DFT results

Cs2MoCl5 in P4/mmm by r2SCAN (remark: not the ground state; doubtful: two programs disagree under PBEsol) → maximum spin magnetic moment on a single atom 2.255 μ_B
GdCuO2 in P63/mmc, -1% biaxial strain in the (0001) plane by DD-r2SCANH → maximum spin magnetic moment on a single atom 6.944 μ_B
Cs$_2$MnCl$_4$Br$_2$ in I4/mmm by MN15-L → maximum spin magnetic moment on a single atom 3.786 μ_B
Cr$_2$Ge$_2$STe$_3$ in R3m by HSE06 → maximum spin magnetic moment on a single atom 4.060 μ_B
CaInVF$_6$ in P312, -2.25% [0001] uniaxial strain, lateral dimensions fixed by HSE06 → maximum spin magnetic moment on a single atom 1.661 μ_B, energy difference ΔE with respect to the unstrained lattice 0.811 meV/atom, σ (uniaxial, tension positive) -0.634 GPa
cesium silver cerium chloride CsAg2CeCl6 in R3, #146, at the lattice parameters of CsNa2CeCl6 by r2SCAN → maximum spin magnetic moment on a single atom 0.996 μ_B
VCdI$_4$ in C2/m by PBEsol+SOC → maximum spin magnetic moment on a single atom 2.590 μ_B, magnitude of the largest atomic orbital magnetic moment 0.017 μ_B
MnNbAl in P6$_3$/mmc by PBEsol+SOC → maximum spin magnetic moment on a single atom 2.683 μ_B, magnitude of the largest atomic orbital magnetic moment 0.034 μ_B
CrO$_2$ in Fm-3m, cell parameters taken from WO$_2$ by r2SCAN+SOC → maximum spin magnetic moment on a single atom 2.567 μ_B, magnitude of the largest atomic orbital magnetic moment 0.026 μ_B
NiCN2 in P-6m2 by PBEsol → maximum spin magnetic moment on a single atom 1.033 μ_B
Cs$_2$KMoBr$_6$ in Fm-3m by r2SCAN → maximum spin magnetic moment on a single atom 2.395 μ_B
Fe$_2$BiSbO$_8$ in Immm by r2SCAN+rVV10 → maximum spin magnetic moment on a single atom 4.043 μ_B